Calculated properties

- Y4Ir7Ge6 (Im-3m): the Boltzmann equation for a metal (r²SCAN, scaled by Ziman's formula, with PBEsol's spin-orbit correction) phonon contribution to the resistivity at 77 K from Ziman's formula with the r2SCAN functional and any spin-orbit coupling (SOC) correction 7.81 uOhm cm
- ZrSb (P213): the Boltzmann equation for a metal (r²SCAN, scaled by Ziman's formula, with PBEsol's spin-orbit correction) phonon contribution to the resistivity at 77 K from Ziman's formula with the r2SCAN functional and any spin-orbit coupling (SOC) correction 3.74 uOhm cm
- Mo2TaB2 (P4/mbm, #127): the Boltzmann equation for a metal (r²SCAN, scaled by Ziman's formula, with PBEsol's spin-orbit correction) phonon contribution to the resistivity at 77 K from Ziman's formula with the r2SCAN functional and any spin-orbit coupling (SOC) correction 4.32 uOhm cm
- BaPt3Si (P4mm): the Boltzmann equation for a metal (r²SCAN, scaled by Ziman's formula, with PBEsol's spin-orbit correction) phonon contribution to the resistivity at 77 K from Ziman's formula with the r2SCAN functional and any spin-orbit coupling (SOC) correction 3.34 uOhm cm
- PbTl (R-3m, #166): the Boltzmann equation for a metal (r²SCAN, scaled by Ziman's formula, with PBEsol's spin-orbit correction) phonon contribution to the resistivity at 77 K from Ziman's formula with the r2SCAN functional and any spin-orbit coupling (SOC) correction 9.36 uOhm cm
- HfZr4C4 (I4/m): the Boltzmann equation for a metal (r²SCAN, scaled by Ziman's formula, with PBEsol's spin-orbit correction) phonon contribution to the resistivity at 77 K from Ziman's formula with the r2SCAN functional and any spin-orbit coupling (SOC) correction 1.72 uOhm cm
- Th3P4-type La3Te4: the Boltzmann equation for a metal (r²SCAN, scaled by Ziman's formula, with PBEsol's spin-orbit correction) phonon contribution to the resistivity at 77 K from Ziman's formula with the r2SCAN functional and any spin-orbit coupling (SOC) correction 60.11 uOhm cm
- Pt5MgSi (P4/mmm, #123): the Boltzmann equation for a metal (r²SCAN, scaled by Ziman's formula, with PBEsol's spin-orbit correction) phonon contribution to the resistivity at 77 K from Ziman's formula with the r2SCAN functional and any spin-orbit coupling (SOC) correction 4.07 uOhm cm